Simulation summary

[HSE06 on r2SCAN geometries] amorphous InGaZnO4 of low density (4.75 g/cm³), O atom (neighbours Ga at 1.92 Å (which has 4 O), In at 2.16 Å (5 O), In at 2.26 Å (5 O), In at 2.49 Å (5 O); 2.73 Å from the defect) at an O vacancy holding one H (charge +1; as H on metal; the missing O was bonded to 2 In, 1 Ga and 1 Zn; nearest metals Ga at 2.0 Å, In at 2.0 Å, In at 2.5 Å, Zn at 2.8 Å and Zn at 3.5 Å) (remark: such values missed their lab check; a learned potential made the glass): quadrupole coupling C_Q of ¹⁷O = 2.80 MHz, field-gradient asymmetry η = 0.70